Calculated properties

Q: What does DFT (r2SCAN) give for LaNi2Ag3 [P6/mmm]?
A: The ρ × λ (worst axis) is 24.1 ×10⁻¹⁶ Ω m².

Task: estimate the DFT (r2SCAN) result for LaRh3GaB [Cmcm, No. 63].
Answer: ρ × λ (worst axis) 88.7 ×10⁻¹⁶ Ω m²

Q: What does DFT (r2SCAN) give for FeNiSb4 [P2/m, No. 10]?
A: The ρ × λ (worst axis) is 104 ×10⁻¹⁶ Ω m².

Q: What does DFT (r2SCAN) give for Pt3Zn [I4/mmm, No. 139]?
A: The ρ × λ (worst axis) is 39.7 ×10⁻¹⁶ Ω m².

Q: What does DFT (r2SCAN) give for Fe2CoSi [Immm, No. 71]?
A: The ρ × λ (worst axis) is 13.3 ×10⁻¹⁶ Ω m² and the spin polarization of the current is 53 %.

Task: estimate the DFT (r2SCAN) result for NiPd4Cu4 [I4/mmm, No. 139].
Answer: ρ × λ (worst axis) 14.7 ×10⁻¹⁶ Ω m²

Task: estimate the DFT (r2SCAN) result for Sr3CaAg4 [Pm, No. 6].
Answer: ρ × λ (worst axis) 29.0 ×10⁻¹⁶ Ω m²

Task: estimate the DFT (r2SCAN) result for Ca3Ag8Au [R3m, No. 160].
Answer: ρ × λ (worst axis) 18.8 ×10⁻¹⁶ Ω m²

Q: What does r2SCAN+U give for BiCr2TiO8 [Cmmm, No. 65]?
A: The ρ × λ (worst axis) is 268 ×10⁻¹⁶ Ω m² and the spin polarization of the current is 100 %.

Task: estimate the DFT (r2SCAN) result for CrCo5Al6 [Cmmm, No. 65].
Answer: ρ × λ (worst axis) 28.3 ×10⁻¹⁶ Ω m² and spin polarization of the current 37 %

Q: What does DFT (r2SCAN) give for VNiSi [Pnma]?
A: The ρ × λ (worst axis) is 151 ×10⁻¹⁶ Ω m².

Q: What does DFT (r2SCAN) give for Ca4AuSn8 [Pmm2, No. 25]?
A: The ρ × λ (worst axis) is 45.1 ×10⁻¹⁶ Ω m².